Computed values

crystal, space group, case, method, remark, result
SiH3SiH2* dissociation into SiH3* and SiH2* on Mo(321), -, -, harmonic transition-state theory on rev-vdW-DF2, "this method missed its lab check on barriers; the barrier may be far too high, as the path may not begin at the reactant's lowest pose", "300 °C reverse rate constant per site at unit coverages, log10(k/s⁻¹) -3.9"
Y_Hf + V_O complex at the (100)-plane 180° domain wall in Pca2₁ orthorhombic HfO2, -, "DW with no tetragonal-mode reversal or polar-layer shift, charge state +1, complex at (0, 0, 0) and (0.25, -0.25, -0.25) of the nonpolar parent, 3-coordinate O site, 51 Å² of DW per complex", r2SCAN on r2SCAN+rVV10 geometries, "not checked against measurements; uncorrected for its images' field, which can attract the wall", magnitude of the energy change of the defect from one domain to the other 0.246 eV
reduced-density amorphous InGaZnO4 (ρ = 5.53 g cm⁻³), -, "O atom (bonded to 1 In and 2 Ga at 1.84 to 2.18 Å), sample 2, generated by quenching, no defect introduced", HSE06 on r2SCAN geometries, such values missed their lab check; a learned potential made the glass, NQCC C_Q for ¹⁷O 4.97 MHz
gaseous Mo(NtBu)2Me⁻, -, "singlet, anion of: bis(tert-butylimido)(methyl)molybdenum", ωB97X-D3(BJ), a ground state's spin is unsure, net Hirshfeld charge on the Mo atom 0.34 e; Hirshfeld charge on each tert-butylimido ligand -0.50 e; methyl ligand Hirshfeld charge q(Me) -0.35 e
the gas-phase dissociation Ir(C5Me5)(cod) → Ir(cod) + C5Me5, -, "cod: 1,5-cyclooctadiene", B2GP-PLYP-D3(BJ)//ωB97X-D3(BJ), not checked against measurements, bond dissociation energy at 0 K 5.46 eV
the reaction CCHCHCCHC* → CHCCHCHC* + C* on Rh(111) precovered with 3.0 I per nm², -, 1.01 nm² cell, r2SCAN+rVV10//rev-vdW-DF2, the same calculation in rev-vdW-DF2 missed its lab check on clean surfaces' barriers; the slab's lower magnetic state isn't used, "intrinsic activation energy of the surface step, from the adsorbed reactant 1.36 eV; transition-state energy relative to the separately adsorbed products 1.45 eV; difference in gas-referenced transition-state energy between the covered and clean surfaces (covered − clean) 0.56 eV"
anatase-phase TiO2 with 1 Ti replaced by V and 1 O replaced by N in a cell of 8 formula units, -, "most stable arrangement identified, unstressed, Cm (No. 8), ideal anatase frame with a ≤ b, mechanically clamped monodomain at 0 K", r2SCAN+rVV10 with PBEsol's Born charges and ε∞, this method missed its lab check, differential permittivity along b averaged over fields from −1 to +1 MV/cm 53.3; b-axis induced polarization at E = 1 MV/cm (stiffer bias polarity) 4.53 μC cm⁻²; stored energy density at 1 MV/cm along the b axis for the stiffer field polarity 2.23 J/cm³; induced polarization along b at 1 MV/cm for the field polarity with the larger response 4.72 μC cm⁻²; energy stored per unit volume in a 1 MV/cm field along the softer of the ±b directions 2.36 J/cm³
hexagonal SiC, "P6_3mc, No. 186", "4H, compression ∥ [2-1-10], uniaxial stress condition", r²SCAN, -, true stress in compression at 12% strain 83.1 GPa; true stress in compression at 14% strain 102.7 GPa; true stress in compression at 16% strain 124.4 GPa
"CoSi2(111) (bare, Si-Co-Si termination)", -, "surface Co atom (bonded to 7 Si, and to Ta of the adsorbate; 0.3 Å below the adsorbate-free surface's top heavy atom) beside intact adsorbed TaCl5, surface concentration Γ = 0.91 nm⁻²", RPBE ΔSCF on r2SCAN+rVV10 geometries, "its lab check passed, but had no case like this; at best metastable, as a reacted form is lower", Co 2p3/2 relative binding energy (substrate line set to zero) 0.17 eV
the gas-phase reaction MoCpH(CO)3 → MoCp(CO)3 + H, -, -, ωB97M-V//PBE0-D3(BJ), not checked against measurements, bond dissociation energy at 298 K (as an enthalpy) 281.3 kJ/mol; G(products) − G(reactants) at 298 K and 1 bar 248 kJ/mol; G(products) − G(reactants) at 500 K and 1 bar 225 kJ/mol; G(products) − G(reactants) at 700 K and 1 bar 202 kJ/mol
gaseous Ta(nBu)Cl4, -, -, PBE0-D3(BJ), -, electric dipole moment 1.98 D; E_HOMO -8.26 eV; calculated HOMO–LUMO gap 5.13 eV; E_ZPVE 333.8 kJ/mol; entropy at 298 K and standard pressure 501 J/(mol K); harmonic frequency of the strongest IR band 364 1/cm
B4 ZnO, -, "F(i) center, defect charge of -1", r²SCAN, -, d(F–Zn) for the 3 closest Zn atoms 2.03 angstrom; F–Zn stretching force constant for the 3 nearest Zn neighbors 4.6 eV/Å²; d(F–O) for the 3 closest O atoms 2.38 angstrom; F–O stretching force constant for the 3 nearest O neighbors 5.4 eV/Å²; 4th to 6th shortest F–Zn interatomic distance 2.49 angstrom; k_stretch(F–Zn) for the 4th–6th nearest Zn -0.2 eV/Å²